Calculated properties

H-transfer step from adsorbed H$_{2}$O to the Co(0001) surface, H$_{2}$O* → OH* + H* by rev-vdW-DF2 -> O–H distance in the transition state, breaking bond 1.33 angstrom, imaginary frequency of the transition state (magnitude, rigid slab) 1299 cm^-1, q$_{Bader}$(ads) at the TS -0.37 e, ZPE(TS) − ZPE(reactant state) -0.20 eV
H-transfer step from adsorbed CH$_{3}$CH(CH$_{3}$)OH to the Ru(0001) surface, CH$_{3}$CH(CH$_{3}$)OH* → CH$_{3}$CH(CH$_{3}$)O* + H* by rev-vdW-DF2 -> O–H distance in the transition state, breaking bond 1.43 angstrom, imaginary frequency of the transition state (magnitude, rigid slab) 1180 cm^-1, q$_{Bader}$(ads) at the TS -0.32 e, ZPE(TS) − ZPE(reactant state) -0.25 eV
H-transfer step from adsorbed CH$_{3}$CH$_{2}$OH to the Ni(111) surface, CH$_{3}$CH$_{2}$OH* → CH$_{3}$CH$_{2}$O* + H* by rev-vdW-DF2 -> O–H distance in the transition state, breaking bond 1.51 angstrom, imaginary frequency of the transition state (magnitude, rigid slab) 884 cm^-1, q$_{Bader}$(ads) at the TS -0.37 e, ZPE(TS) − ZPE(reactant state) -0.23 eV
H-transfer step from adsorbed CHOH to the Ir(111) surface, CHOH* → HCO* + H* by rev-vdW-DF2 -> O–H distance in the transition state, breaking bond 1.40 angstrom, imaginary frequency of the transition state (magnitude, rigid slab) 938 cm^-1, q$_{Bader}$(ads) at the TS 0.03 e, ZPE(TS) − ZPE(reactant state) -0.19 eV
the reaction MoO(OH)* → MoO2* + H* on Mo(321) by rev-vdW-DF2 -> O–H distance in the transition state, breaking bond 1.22 angstrom, imaginary frequency of the transition state (magnitude, rigid slab) 1278 cm^-1, q$_{Bader}$(ads) at the TS -1.37 e, ZPE(TS) − ZPE(reactant state) -0.17 eV
the reaction COH* → CO* + H* on Si-terminated hexagonal MoSi2(10-11) by rev-vdW-DF2 -> O–H distance in the transition state, breaking bond 1.31 angstrom, imaginary frequency of the transition state (magnitude, rigid slab) 1543 cm^-1, q$_{Bader}$(ads) at the TS -0.83 e, ZPE(TS) − ZPE(reactant state) -0.18 eV
COH* → CO* + H* on the Mo/N-terminated β-Mo$_{2}$N(001) surface by rev-vdW-DF2 -> O–H distance in the transition state, breaking bond 1.36 angstrom, imaginary frequency of the transition state (magnitude, rigid slab) 1426 cm^-1, q$_{Bader}$(ads) at the TS -1.05 e, ZPE(TS) − ZPE(reactant state) -0.18 eV
CH$_{3}$OH* → CH$_{3}$O* + H* step on the Ni-terminated δ-Ni$_{2}$Si(100) slab (axes b < a < c) by rev-vdW-DF2 -> O–H distance in the transition state, breaking bond 1.41 angstrom, imaginary frequency of the transition state (magnitude, rigid slab) 850 cm^-1, q$_{Bader}$(ads) at the TS -0.46 e, ZPE(TS) − ZPE(reactant state) -0.20 eV